{"formula": "Ag6GeSO8", "sg": "#141", "case": "Cd-on-Ag substitution (4-fold site), site fraction 1/12", "xc": "HSE", "remark": "doubtful: it includes the strain energy of another functional's geometry", "substitutional energy [eV]": -0.86}
{"formula": "Ta3Nb4C7", "sg": "#166", "case": "Ti-on-Ta substitution (site 2 of 2), dopant: Ti, 16.7%", "xc": "GGA-PBEsol", "N(E) within ~0.4 eV of EF [states/eV per atom]": 0.336}
{"formula": "RuCo8", "sg": "#139", "xc": "MACE-MPA-0 (machine-learned potential)", "single-crystal elastic constant C44 [GPa]": 141.6, "maximum zone-centre phonon frequency ω_max of the modelled cell [cm-1]": 226.5, "polycrystalline Poisson's ratio ν (Hill average)": 0.276, "polycrystalline P-wave velocity [km/s]": 6.061, "transverse acoustic velocity vT in polycrystalline form [km/s]": 3.374, "Debye temperature from elastic constants [K]": 498.3}
{"formula": "Sc8Sn3Bi", "sg": "#107", "xc": "GAM", "N(E) within ~0.4 eV of EF [states/eV per atom]": 0.980}
{"formula": "HfTaS3Se", "case": "Fe substituting for Ta in a sheet, 1 in 6", "xc": "HSE", "remark": "doubtful", "workfunction [eV]": 5.22}
{"formula": "LaPd2Al3", "sg": "#191", "case": "In-on-Pd substitution, site fraction 1/12", "xc": "HSE", "N(E) within ~0.4 eV of EF [states/eV per atom]": 0.337}
{"formula": "NaLaTiO4", "sg": "#129", "case": "(100) surface plane, film 7.5 angstroms in thickness", "xc": "HSE", "calculated smallest valence-to-conduction band gap at the same k-point [eV]": 4.739}
{"formula": "MgFePO5", "sg": "#1", "xc": "r²SCAN-L", "largest single-site spin moment (m_max) [μB]": 3.832}
{"formula": "Y2PtTe", "sg": "#160", "case": "(11-20) surface plane, film 12.4 angstroms in thickness", "xc": "HSEsol", "workfunction [eV]": 3.37}
{"formula": "Cs4AuHCl2", "sg": "#10", "case": "O-on-Cl substitution (site 1 of 2), site fraction 1/8", "xc": "HSE", "substitutional energy [eV]": 3.13}
{"formula": "PdAl2", "sg": "#225", "case": "(110) surface plane, film 18.7 angstroms in thickness", "xc": "GGA-PBEsol", "workfunction [eV]": 4.50}
{"formula": "Hf2ZrTiS8", "sg": "Pm", "case": "sheet, 2 layers", "xc": "HSE06+D3", "calculated smallest valence-to-conduction band gap at the same k-point [eV]": 1.506}
{"formula": "dimagnesium silicate", "sg": "#70", "case": "(010) surface plane, film 11.6 angstroms in thickness", "xc": "optB88-vdW", "CBM depth below vacuum [eV]": 3.77}
{"formula": "H2CuSeO5", "sg": "#2", "case": "neutral missing O atom (site 5 of 5), 36-atom supercell, referenced to the pure elements", "xc": "r²SCAN", "defect formation energy [eV]": 1.05}
{"formula": "BaRu2BP", "sg": "#107", "xc": "r²SCAN", "lattice parameter a [Å]": 4.038, "unit-cell parameter c [Å]": 11.55}
{"formula": "A15 Ta3Au", "sg": "Pm-3n", "case": "Cu substituting for Ta, 1 in 24", "xc": "r²SCAN", "lattice parameter a [Å]": 5.194, "⟨d⟩ from the doped site to its 14 NNs [Å]": 3.000, "volumetric strain based on volume per atom [%]": -0.920}
{"formula": "Sc2CoSiGe", "sg": "#12", "case": "(010) surface plane, film 5.9 angstroms in thickness", "xc": "r²SCAN", "N(E) within ~0.2 eV of EF [states/eV per atom]": 0.811}
{"formula": "germanium monophosphide", "case": "Si-on-P substitution in a sheet, site fraction 1/18", "xc": "r²SCAN", "remark": "doubtful", "valence band maximum below the vacuum level [eV]": 5.71}
{"formula": "MoPd7", "sg": "#69", "xc": "GGA-PBEsol", "remark": "doubtful: it relaxed to a cell whose proportions differ from the given one's by over 8%", "N(E) within ~0.4 eV of EF [states/eV per atom]": 1.004}
{"formula": "CdHg4ZnS6", "sg": "#8", "xc": "PET-OMat-S (machine-learned potential)", "remark": "without LO-TO splitting", "highest optical phonon frequency at Γ [cm-1]": 281}
{"formula": "CoGa2", "sg": "#225", "xc": "GGA-PBEsol", "N(E) within ~0.4 eV of EF [states/eV per atom]": 0.615}
{"formula": "Sc4Al3N7", "sg": "#8", "xc": "vdW-DF3-opt1", "calculated largest gap near EF [eV]": 0.571, "calculated HOMO-LUMO gap [eV]": 0.571}
{"formula": "Ir2Rh3", "sg": "P21/m", "case": "(010) surface, 7.6 Å film", "xc": "r²SCAN", "γ_surf [J/m^2]": 2.93}
{"formula": "filled skutterudite BaFe4Sb12", "case": "neutral Sb-on-Fe antisite defect, 34-atom supercell, referenced to the pure elements", "xc": "r²SCAN+rVV10", "defect formation energy [eV]": 1.24}